Calculated properties

Compound; Space group; System; expt.; Method; Calculated band gap [eV]
TiCuAg; P63/mmc; -; -; HSE06; 0.00
ordered Sc₀.₅Al₀.₅N; P3m1, trigonal; -; -; PBEsol; 3.26
Cd4SSeTe2; R3m; -; -; B3LYP+SOC; 0.82
stannite BeCu₂Se₄Sn; -; -; -; HSE06; 0.62
Br₆CaLaNa; P3, trigonal; in the unit cell of NaSrLaBr₆; -; HSE06; 5.11
HfNiS₄Zr; Cm, monoclinic; (001)-plane biaxial strain: +1%; -; PBEsol; 0.00
ZrSiC2; P3m1; at 7.5 GPa; -; HSE06; 1.37
Al₃MnRh₂; P4/mmm, tetragonal; (001)-plane biaxial strain: -0.75%; -; PBEsol+SOC; 0.00
AlGa3S6; P1; -; -; B3LYP; 3.16
cubic TeZn; -; uniaxial strain ∥ [001]: +1.2%; unstrained TeZn (zinc blende, F-43m): band gap 2.25 eV; HSE06; 2.19
Hf3NbCN3; P3m1; on the lattice of Hf3ZrCN3; -; TPSS; 0.00
W2RuAl3; P63/mmc; -; -; rev-vdW-DF2; 0.00